Calculated properties

Compound & System & Method & Remark & Electronic reaction energy [eV] & Reaction free energy with each gas at 1 bar (200 °C) [eV] & Reaction free energy with each gas at 1 bar (300 °C) [eV] & Reaction free energy with each gas at 1 bar (400 °C) [eV] \\
\hline
the reaction W((CH3)3CN)2(N(CH3)2)2(g) + 9 H2(g) → W(s) + 2 N2(g) + 12 CH4(g) & - & r2SCAN+rVV10//rev-vdW-DF2 & this method missed its lab check, putting depositions too far uphill & -7.63 & -10.18 & -10.86 & -11.50 \\
reaction Ni(dmap)2(g) + 2 AlH(CH3)2(g) → Ni(s) + 2 Al(dmap)(CH3)2(g) + H2(g) & dmap: 1-dimethylamino-2-propoxide & rev-vdW-DF2 & this method missed its lab check, putting depositions too far uphill & -4.97 & -4.60 & -4.55 & -4.49 \\
reaction 2 Ni(PF3)4(g) + 9/4 [AlH(CH3)2]2(g) → Ni2Al3(s) + 3/2 Al(CH3)3(g) + 8 PF3(g) + 9/2 CH4(g) & - & RPBE//rev-vdW-DF2 & this method missed its lab check, putting depositions too far uphill & -2.03 & -8.87 & -10.23 & -11.56 \\
reaction MoO2(acac)2(g) + 1/2 CH3OH(g) → Mo(s) + 13/2 CO(g) + 4 CH4(g) & acac: acetylacetonate & r2SCAN+rVV10//rev-vdW-DF2 & this method missed its lab check, putting depositions too far uphill & 7.55 & 0.36 & -0.99 & -2.31 \\
reaction Co(EtCp)2(g) + 14 H2O2(g) → Co(s) + 14 CO2(g) + 23 H2(g) & - & optB88-vdW//rev-vdW-DF2 & this method missed its lab check, putting depositions too far uphill & -35.82 & -52.40 & -54.95 & -57.53 \\
reaction Cu(hfac)2(g) + Al(CH3)3(g) → CuAl(s) + 7/4 Hhfac(g) + 3/4 CH3CCH(g) + 3/2 CH3F(g) + 1/2 CO(g) & Hhfac: hexafluoroacetylacetone (enol), hfac: hexafluoroacetylacetonate & r2SCAN+rVV10//rev-vdW-DF2 & this method missed its lab check, putting depositions too far uphill & 1.23 & -0.53 & -0.89 & -1.23 \\
the reaction Ru(acac)2(CO)2(g) + AlCl3(g) + 7/2 H2(g) → RuAl(s) + CH3CCC(CH3)O(g) + CH3CHO(g) + CH3CCH(g) + 2 CO(g) + 3 HCl(g) + 2 H2O(g) & acac: acetylacetonate & optB88-vdW//rev-vdW-DF2 & this method missed its lab check, putting depositions too far uphill & 8.06 & 4.07 & 3.25 & 2.45 \\
the reaction Ti(N(CH3)2)4(g) + 1/3 Si3H8(g) → TiSi(s) + 4 CH3NCH2(g) + 10/3 H2(g) & - & RPBE//rev-vdW-DF2 & this method missed its lab check, putting depositions too far uphill & 3.99 & -0.53 & -1.32 & -2.11 \\
reaction Ti(C6H6)2(g) + (CH3)3CNH2(g) → TiN(s) + 2 C6H6(g) + CH3C(CH2)CH3(g) + 3/2 H2(g) & - & rev-vdW-DF2 & this method missed its lab check, putting depositions too far uphill & -2.17 & -4.10 & -4.42 & -4.75 \\
reaction 7/3 Ru(s) + Ru(hfac)2(CO)2(g) → 9 C(s) + 10/3 RuF3(g) + 3 CO2(g) + 2 HF(g) & hfac: hexafluoroacetylacetonate & r2SCAN+rVV10//rev-vdW-DF2 & this method missed its lab check, putting depositions too far uphill & 5.78 & -0.94 & -2.23 & -3.51 \\
reaction Ni(acac)2(g) + 2 SiH2Cl2(g) → NiSi(s) + 2 Hacac(g) + SiCl2(g) + 2 HCl(g) & Hacac: acetylacetone (enol), acac: acetylacetonate & optB88-vdW//rev-vdW-DF2 & this method missed its lab check, putting depositions too far uphill & 1.67 & 0.19 & -0.11 & -0.41 \\